hydroxylated monoclinic ZrO2 (-111) facet with 4.5 μ-OH groups per nm², surface Zr atom (bonded to 7 O, and to O of the adsorbate; 1.5 Å below the adsorbate-free surface's top heavy atom) beside reacted tBuCOOH (split into C5H9O2 (on Zr) and H (on O)), coverage 0.75 per nm² by r²SCAN ΔSCF on r²SCAN+rVV10 geometries (remark: its lab check passed, but had no case like this; other products may be lower; less sure for a transition metal in a compound) -> Zr 3d5/2 chemical shift referenced to the substrate's own Zr 3d5/2 line 0.56 eV, Zr 3d5/2 initial-state shift vs. the substrate line 0.53 eV, final-state (screening) contribution to the Zr 3d5/2 binding energy shift from the substrate line 0.03 eV